We ran r²SCAN on Y7Pt2Se2 in Imm2 and found that its ε<sub>2</sub> at 3 eV excluding the intraband (Drude) term is 6.7 and its ε<sub>2</sub> at 5 eV excluding the intraband (Drude) term is 8.1.
We ran r²SCAN+rVV10 on CsTlPbBi<sub>2</sub> in I-4m2 and found that its ε<sub>2</sub> at 0.5 eV excluding the intraband (Drude) term is 30, its ε<sub>2</sub> at 0.75 eV excluding the intraband (Drude) term is 24, its ε<sub>2</sub> at 1 eV excluding the intraband (Drude) term is 16, its ε<sub>2</sub> at 1.25 eV excluding the intraband (Drude) term is 11, its ε<sub>2</sub> at 1.5 eV excluding the intraband (Drude) term is 16 and its ε<sub>2</sub> at 2 eV excluding the intraband (Drude) term is 17.
When BaSbP in P2<sub>1</sub>/m is calculated with r²SCAN+rVV10, the ε<sub>2</sub> at 3 eV excluding the intraband (Drude) term is 6.3 and the ε<sub>2</sub> at 5 eV excluding the intraband (Drude) term is 7.0.
We ran r²SCAN on PdPt<sub>4</sub> in Immm and found that its ε<sub>2</sub> at 0.5 eV excluding the intraband (Drude) term is 121, its ε<sub>2</sub> at 0.75 eV excluding the intraband (Drude) term is 70, its ε<sub>2</sub> at 1 eV excluding the intraband (Drude) term is 49, its ε<sub>2</sub> at 1.25 eV excluding the intraband (Drude) term is 38, its ε<sub>2</sub> at 1.5 eV excluding the intraband (Drude) term is 31 and its ε<sub>2</sub> at 2 eV excluding the intraband (Drude) term is 21.
When TaNi<sub>6</sub>In in P4/mmm is calculated with r²SCAN, the ε<sub>2</sub> at 0.5 eV excluding the intraband (Drude) term is 9.0, the ε<sub>2</sub> at 0.75 eV excluding the intraband (Drude) term is 35, the ε<sub>2</sub> at 1 eV excluding the intraband (Drude) term is 79, the ε<sub>2</sub> at 1.25 eV excluding the intraband (Drude) term is 59, the ε<sub>2</sub> at 1.5 eV excluding the intraband (Drude) term is 58 and the ε<sub>2</sub> at 2 eV excluding the intraband (Drude) term is 28.
When Ta3W2Mo in P4/mmm is calculated with r²SCAN, the ε<sub>2</sub> at 0.5 eV excluding the intraband (Drude) term is 32, the ε<sub>2</sub> at 0.75 eV excluding the intraband (Drude) term is 26, the ε<sub>2</sub> at 1 eV excluding the intraband (Drude) term is 24, the ε<sub>2</sub> at 1.25 eV excluding the intraband (Drude) term is 24, the ε<sub>2</sub> at 1.5 eV excluding the intraband (Drude) term is 25 and the ε<sub>2</sub> at 2 eV excluding the intraband (Drude) term is 14.
We ran r²SCAN on Y2Rh2Au in P4/mbm and found that its ε<sub>2</sub> at 0.5 eV excluding the intraband (Drude) term is 29, its ε<sub>2</sub> at 0.75 eV excluding the intraband (Drude) term is 23, its ε<sub>2</sub> at 1 eV excluding the intraband (Drude) term is 26, its ε<sub>2</sub> at 1.25 eV excluding the intraband (Drude) term is 28, its ε<sub>2</sub> at 1.5 eV excluding the intraband (Drude) term is 27 and its ε<sub>2</sub> at 2 eV excluding the intraband (Drude) term is 26.
When BaPd4Ag8 in I4/mmm is calculated with r²SCAN, the ε<sub>2</sub> at 0.5 eV excluding the intraband (Drude) term is 40, the ε<sub>2</sub> at 0.75 eV excluding the intraband (Drude) term is 49, the ε<sub>2</sub> at 1 eV excluding the intraband (Drude) term is 43, the ε<sub>2</sub> at 1.25 eV excluding the intraband (Drude) term is 22, the ε<sub>2</sub> at 1.5 eV excluding the intraband (Drude) term is 14 and the ε<sub>2</sub> at 2 eV excluding the intraband (Drude) term is 11.
We ran r²SCAN on La<sub>2</sub>Pd<sub>2</sub>Au in P4/mbm and found that its ε<sub>2</sub> at 0.5 eV excluding the intraband (Drude) term is 70, its ε<sub>2</sub> at 0.75 eV excluding the intraband (Drude) term is 43, its ε<sub>2</sub> at 1 eV excluding the intraband (Drude) term is 31, its ε<sub>2</sub> at 1.25 eV excluding the intraband (Drude) term is 21, its ε<sub>2</sub> at 1.5 eV excluding the intraband (Drude) term is 17 and its ε<sub>2</sub> at 2 eV excluding the intraband (Drude) term is 12.
When YIr<sub>4</sub>Zn<sub>8</sub> in I4/mmm is calculated with r²SCAN, the ε<sub>2</sub> at 0.5 eV excluding the intraband (Drude) term is 113, the ε<sub>2</sub> at 0.75 eV excluding the intraband (Drude) term is 39, the ε<sub>2</sub> at 1 eV excluding the intraband (Drude) term is 22, the ε<sub>2</sub> at 1.25 eV excluding the intraband (Drude) term is 16, the ε<sub>2</sub> at 1.5 eV excluding the intraband (Drude) term is 12 and the ε<sub>2</sub> at 2 eV excluding the intraband (Drude) term is 7.4.
We ran r²SCAN on YPt<sub>3</sub>Si in I4mm and found that its ε<sub>2</sub> at 3 eV excluding the intraband (Drude) term is 12 and its ε<sub>2</sub> at 5 eV excluding the intraband (Drude) term is 6.4.
We ran r²SCAN on LaAm3N4 in Cmmm and found that its ε<sub>2</sub> at 3 eV excluding the intraband (Drude) term is 8.1 and its ε<sub>2</sub> at 5 eV excluding the intraband (Drude) term is 3.4.